## monoclinic (P21/c) Hf0.5Zr0.5O2 with Ca on 3.12% of the cation sites and Ta on 6.25% of the cation sites, stress-free, one quasi-random Zr15Hf14Ta2CaO64 cell
GGA-PBEsol results
⟨ε^S⟩, static relative permittivity: 19.9
minimum principal static dielectric constant (clamped, constant strain): 16.1
second-largest principal static permittivity at constant strain: 20.7
highest principal static k value at fixed strain: 22.8

## clean InAs(001)-β2(2×4), reaction Si2H6(g) → SiH3* + SiH3* (dissociative adsorption; SiH3 goes to the In atom and SiH3 to the As atom) at a threefold atom at the trench's edge and the dimer atom that it bears (bare In and bare As), 2.96 nm² cell
r2SCAN+rVV10 results
R(Si-In) in the transition-state geometry, new bond: 3.18 Å
R(Si-As) in the transition-state geometry, new bond: 2.46 Å
TS bond length of the Si–Si bond that is cleaved: 2.66 Å
lower bound on the imaginary vibrational wavenumber of the transition state: 110 cm^-1

## F/a-Al₂O₃ at 7.2 F atoms nm⁻², I atom (bonded to Si, and to Al of the surface) of intact adsorbed SiH2I2, at a coverage of 0.90/nm²
r2SCAN+rVV10 results
remark: one small patch, and a learned potential made the glass; the surface is metastable, as it has a lower form
r(I-Si): 2.49 Å
r(I_ads–Al_surf): 2.97 Å
height relative to the topmost heavy atom of the surface before adsorption: 1.0 Å

## hydroxylated bixbyite In₂O₃(111) surface with 3.4 bridging OH/nm², band of the antisymmetric Si-C stretch of CH3 bonded to Si (mixed with the rock of CH3 bonded to Si; one mode per cell) at the reacting site after the step O-H* + SiMe3(NMe2) → O-SiMe3* + HNMe2, supercell cross-section 1.8 nm²
rev-vdW-DF2 results
remark: the product may have lower forms
mean length of the bonds involved in the stretch: 1.880 Å

## diamond (carbon), Zn(C), M_tot = 2 μ_B at q = 0, M_tot = 1 μ_B at q = -1
DD-r2SCAN results
remark: the spin is unsure
mass-weighted structural difference ΔQ = (Σ m_i ΔR_i²)^½ between charge states 0 and -1: 0.57 amu^½ Å
largest atomic displacement between the 0 and -1 charge states: 0.05 Å

## fluorinated monoclinic HfO2(-111), with 18.3 F per nm², after adding 6.1 HF per nm², one impact of a neutral 25 eV Ar atom, normal incidence, impact parameters 1.12 Å to H (2.2 Å deep) and 0.58 Å to O (2.9 Å deep), slab at 0 K, depth measured from the topmost host atom, positive inward
r2SCAN molecular dynamics results
remark: the total energy wasn't well conserved; one trajectory, not a mean
substrate kinetic energy E_k at 1.2 fs: 0.00 eV
substrate kinetic energy E_k at 7.1 fs: 0.00 eV
substrate kinetic energy E_k at 13 fs: 0.00 eV
substrate kinetic energy E_k at 18.9 fs: 0.00 eV
substrate kinetic energy E_k at 24.9 fs: 0.01 eV
substrate kinetic energy E_k at 30.8 fs: 0.01 eV

## zircon (ZrSiO₄), nearest-neighbor V(O)–F(O) pair, charge 0, spin 1/2, about Cs symmetry, nucleus: Si with 2 O at 1.68 Å, with the most spin
r2SCAN on HSE06 geometries results
remark: this charge is never the stable one; the isotropic part lacks core polarization
²⁹Si isotropic hyperfine coupling constant: -35.2 MHz
²⁹Si anisotropic HFCC A_aniso (A∥ = A_iso + 2A_aniso): -48.4 MHz

## reaction Co(cyclo[C(CHCH3)CHCHCHCH])(EtCp)* → Co(EtCp)* + cyclo[C(CHCH3)CHCHCHCH]* on Si-terminated CoSi2(111) precovered with 16.1 Si per nm², cell cross-section 1.49 nm^2
optB88-vdW//rev-vdW-DF2 results
remark: the same calculation in rev-vdW-DF2 missed its lab check on clean surfaces' barriers; DFT didn't follow the whole path
barrier height from the adsorbed reactant to the transition state: 1.64 eV
activation barrier for the back reaction starting from separately adsorbed products: 2.91 eV